DFT results

We ran DFT-HSE06 on an Al dopant on a Zn site in Zn3BeO4 (#31) (4b site (0.25, 0.33, 0.5)) and found that its (0/+) donor level above the valence band is 3.43 eV and its (0/+) donor level below the conduction band is 0.06 eV. When the (210) surface of NaCl-type mercuric telluride (outermost layer half a plane of HgTe, subsurface HgTe) is calculated with r2SCAN+rVV10, the directionally averaged tensile surface stress is 0.8 N/m. We ran PBE0 on a Ti–N defect pair (Ti_Hf–N_O) in zircon-type hafnium orthosilicate (remark: N_O–Ti_Hf(+5) may not be converged; N_O–Ti_Hf(+4) may not be converged; the host may rearrange around N_O–Ti_Hf(+4); the host may rearrange around N_O–Ti_Hf(+5)) and found that its (4+/5+) transition level above the valence band is 0.54 eV. We ran DFT-HSE06 on the (01-12) surface of GaZr2(PO4)3 (#167) (outermost layer half a plane of GaO2, subsurface PO2, from the bulk band edges) and found that its ionization potential is 8.12 eV. When the (101) surface of LaNiRhSbP (#129) (outermost layer La, subsurface NiP) is calculated with DFT-r2SCAN, the surface relaxation Δz of the outer La atoms (relative to the slab center, outward positive) is -0.24 angstrom. When the (001) surface of Ba2SiTe2Se2 (P21/m) (ending in Ba over Te, from the bulk band edges) is calculated with r2SCAN+rVV10, the electron affinity χ is 2.06 eV. When the (01-12) surface of Zr2NiAl3 (#166) (outermost layer half a plane of Al, subsurface Zr) is calculated with DFT-r2SCAN, the m_loc of the uppermost Zr sites is 0.06 μ_B and the m_loc of the uppermost Ni sites is 0.27 μ_B. When the (001) surface of Ba4SrSn5O15 (P4/mmm) (ending in BaO over SnO2, BaO, SnO2, BaO, SnO2 and BaO, from the bulk band edges) is calculated with DFT-r2SCAN, the electron affinity χ is 2.25 eV.